| crystal | space group | theory | remark | energy of mixing from Nb2Au and V2Au in the Fmmm structure [meV/atom] |
|---|---|---|---|---|
| orthorhombic Au2V3Nb | Amm2 | DFT-LDA | doubtful: it includes the strain energy of another functional's geometry | 17.08 |